First-principles data

[r2SCAN+U+rVV10] Cl6 Hf1 Mn1 in R-3: mean spins with what they induce (Mn) = 5 μB
[r2SCAN] Al3 Co1 Zr2 in R-3m: mean spins with what they induce (Co) = 1.49 μB
[r2SCAN] Hf1 Mn1 P1 in Pnma: mean spins with what they induce (Mn) = 2.06 μB
[r2SCAN+U] europium(II) thiocyanate in C2/c: mean spins with what they induce (Eu) = 6.99 μB
[r2SCAN+U] Ag1 F4 Mn1 in P2_1/c: mean spins with what they induce (Mn) = 4 μB
[r2SCAN] Co2 Ho3 Zn4 in C2/m: mean spins with what they induce (Co) = 0.91 μB
[r2SCAN] ZrFeAl5 in P4/mmm (remark: With all its spins parallel, the crystal lies 43 meV per spin above this order in r2SCAN, which is far less than in the model. So its spins don't follow the model, and none of these values can be relied on): mean spins with what they induce (Fe) = 0.96 μB
[r2SCAN+U] Ni1 O6 Pt2 Rb2 in C2/m: mean spins with what they induce (Ni) = 2 μB
[r2SCAN] GdRuO3 in Pnma: mean spins with what they induce (Gd) = 7 μB, mean spins with what they induce (Ru) = 1 μB
[r2SCAN+U] nickelous carbonate in R-3c: mean spins with what they induce (Ni) = 2 μB
[r2SCAN+U] LiMnF4·H2O in Pnma: mean spins with what they induce (Mn) = 4 μB
[r2SCAN+U] Ba1 F6 Mg1 Ni1 in P-31c: mean spins with what they induce (Ni) = 2 μB
[r2SCAN] Pd5 V1 Zn1 in P4/mmm: mean spins with what they induce (V) = 1.25 μB
[r2SCAN] O4 Os1 Ra2 in I4/mmm: mean spins with what they induce (Os) = 1.68 μB
[r2SCAN+U+rVV10] Cl6 Mn1 Rb1 Rh1 in P312: mean spins with what they induce (Mn) = 5 μB
[r2SCAN+U] Hf1 Ni1 O6 Tl2 in R3: mean spins with what they induce (Ni) = 2 μB
[r2SCAN+U] F7 Li3 Ni2 in Cmc2_1: mean spins with what they induce (Ni) = 2 μB
[r2SCAN+rVV10] C8H9F8N4NiP in P4/nmm: mean spins with what they induce (Ni) = 2 μB
[r2SCAN] Cr1 Ga2 In1 S6 in C2/c: mean spins with what they induce (Cr) = 3 μB
[r2SCAN+rVV10] Fe(C3H6O)2(SCN)2 in P-1: mean spins with what they induce (Fe) = 4 μB
[r2SCAN] Bi2 Co1 Fe1 O6 in P4mm: mean spins with what they induce (Co) = 3.71 μB, mean spins with what they induce (Fe) = 4.81 μB
[r2SCAN+U+rVV10] Br6 Cs1 Pb1 V1 in C2: mean spins with what they induce (V) = 2 μB
[r2SCAN] Fe1 Nb1 Ta1 in Ima2: mean spins with what they induce (Fe) = 1.3 μB
[r2SCAN] Ir1 O6 Pb1 Pd1 in P-31c: mean spins with what they induce (Ir) = 2.5 μB
[r2SCAN] K2RaIrO4 in I-4m2: mean spins with what they induce (Ir) = 3 μB
[r2SCAN+U] Ag1 F6 Mn1 in P-1: mean spins with what they induce (Ag) = 1 μB, mean spins with what they induce (Mn) = 3 μB
[r2SCAN] Cr4 K1 O8 in I4/m: mean spins with what they induce (Cr) = 2.25 μB
[r2SCAN] F6 Hg1 K3 in P2_1/c: mean spins with what they induce (Hg) = 1 μB
[r2SCAN+U] Sr2MnSnO6 in P4/mmm: mean spins with what they induce (Mn) = 3 μB
[r2SCAN] K4 O5 Ru1 in C2: mean spins with what they induce (Ru) = 1.97 μB
[r2SCAN+U] Co1 Na1 O8 S2 in C2/m: mean spins with what they induce (Co) = 4 μB
[r2SCAN+U] chromium(III) tantalate in P2_1/c: mean spins with what they induce (Cr) = 3 μB